Relaxed structures from a DFT study of CuCl adsorbed on Al-terminated θ-CuAl2(001) precovered with 6.2 C2H5 per nm²

They can include metastable forms and reference structures, such as a clean host or a free molecule. Learned potentials proposed many of the starting structures, and made any amorphous part.

A slab (Al64C18Cu24H45), relaxed in rev-vdW-DF2 with the first 48 atoms held:
151
Lattice="12.0884 0 0 0 12.0884 0 0 0 27.5" pbc="T T F"
Al 3.979 0.957 6
Al 10.023 0.957 6
Al 0.957 2.065 6
Al 7.001 2.065 6
Al 5.088 3.979 6
Al 11.132 3.979 6
Al 2.065 5.088 6
Al 8.11 5.088 6
Al 3.979 7.001 6
Al 10.023 7.001 6
Al 0.957 8.11 6
Al 7.001 8.11 6
Al 5.088 10.023 6
Al 11.132 10.023 6
Al 2.065 11.132 6
Al 8.11 11.132 6
Cu 0 0 7.218
Cu 6.044 0 7.218
Cu 3.022 3.022 7.218
Cu 9.066 3.022 7.218
Cu 0 6.044 7.218
Cu 6.044 6.044 7.218
Cu 3.022 9.066 7.218
Cu 9.066 9.066 7.218
Al 2.065 0.957 8.435
Al 8.11 0.957 8.435
Al 5.088 2.065 8.435
Al 11.132 2.065 8.435
Al 0.957 3.979 8.435
Al 7.001 3.979 8.435
Al 3.979 5.088 8.435
Al 10.023 5.088 8.435
Al 2.065 7.001 8.435
Al 8.11 7.001 8.435
Al 5.088 8.11 8.435
Al 11.132 8.11 8.435
Al 0.957 10.023 8.435
Al 7.001 10.023 8.435
Al 3.979 11.132 8.435
Al 10.023 11.132 8.435
Cu 0 0 9.653
Cu 6.044 0 9.653
Cu 3.022 3.022 9.653
Cu 9.066 3.022 9.653
Cu 0 6.044 9.653
Cu 6.044 6.044 9.653
Cu 3.022 9.066 9.653
Cu 9.066 9.066 9.653
Al 0.886 2.107 10.736
Al 3.971 0.947 10.773
Al 8.114 5.047 10.793
Al 2.032 5.096 10.806
Al 3.95 6.991 10.769
Al 10.038 6.989 10.785
Al 6.939 8.163 10.759
Al 2.041 11.079 10.834
Al 8.145 11.216 10.752
Al 10.074 1.037 10.913
Al 5.129 3.916 10.861
Al 11.059 4.024 10.898
Al 11.192 9.952 10.88
Al 5.019 10.086 10.891
Al 7.042 2.059 11.018
Al 0.982 8.07 10.993
Cu 9.063 9.058 12.048
Cu 3.01 3.011 12.071
Cu 6.062 5.987 12.099
Cu 12.083 12.04 12.116
Cu 6.003 0.045 12.172
Cu 12.043 6.039 12.178
Cu 3.013 9.068 12.206
Cu 9.107 3.002 12.275
Al 2.15 0.776 12.938
Al 8.286 6.867 12.915
Al 0.807 3.756 12.983
Al 3.791 5.261 12.95
Al 6.999 9.986 13.009
Al 9.843 11.246 12.954
Al 5.159 8.084 13.053
Al 10.916 7.991 13.391
Al 7.969 1.008 13.541
Al 4.619 1.678 13.484
Al 7.379 4.339 13.472
Al 1.875 7.106 13.541
Al 1.096 10.096 13.476
Al 11.116 1.789 13.641
Al 4.223 10.876 13.604
Al 10.214 4.946 13.66
H 4.542 3.542 15.2
H 8.271 8.629 15.187
H 2.237 2.432 15.331
C 4.428 2.454 15.339
C 10.444 8.417 15.323
H 11.91 11.197 15.315
H 1.485 11.707 15.32
H 10.638 9.499 15.422
C 0.852 10.801 15.373
C 7.604 0.812 15.519
H 11.737 4.186 15.49
C 7.144 4.397 15.458
C 10.969 4.974 15.544
H 11.544 5.912 15.485
H 7.41 10.724 15.505
C 10.796 1.606 15.63
C 1.871 7.075 15.557
C 4.465 10.7 15.603
H 6.531 0.985 15.662
H 5.27 5.496 15.726
H 6.686 6.538 15.654
H 10.315 0.63 15.789
H 10.002 2.351 15.8
H 6.761 3.439 15.83
H 8.183 4.456 15.817
H 8.809 7.04 15.758
C 9.03 8.115 15.803
H 4.407 8.511 15.833
H 1.63 4.923 15.911
H 3.313 5.462 15.897
H 0.888 7.378 15.94
H 2.562 7.875 15.863
H 5.13 11.527 15.906
H 5.232 2.149 16.021
C 3.081 2.162 15.99
C 6.329 5.562 16.019
H 11.165 7.919 15.988
H 6.016 9.205 16.021
H 3.477 10.96 16.013
H 9.015 11.272 15.999
H 8.124 1.594 16.091
C 7.942 11.515 16.066
H 2.974 1.096 16.243
C 2.294 5.753 16.197
C 4.951 9.388 16.224
H 0.565 1.001 16.619
H 0.325 2.75 16.599
C 11.891 1.787 16.682
C 1.065 10.134 16.731
H 8.866 8.443 16.846
H 2.07 9.711 16.848
H 2.946 2.736 16.924
C 10.3 4.899 16.918
H 0.348 9.324 16.914
H 9.79 3.939 17.092
H 6.359 5.591 17.123
H 9.562 5.696 17.08
H 7.642 11.397 17.123
H 2.287 5.811 17.3
H 4.823 9.378 17.322
H 0.927 10.873 17.541
H 11.462 1.744 17.699
H 11.059 5 17.714
